DFT results

Crystal, Symmetry, Method, Remark, Mixing enthalpy with respect to Cmmm Sc₂Zn₂Sn and Cmmm Sc₂Zn₂Si [meV/atom]
scandium zinc tin silicide Sc₆Zn₆SnSi₂, "C2/m, no. 12", WC, doubtful: it includes the strain energy of another functional's geometry, 11.10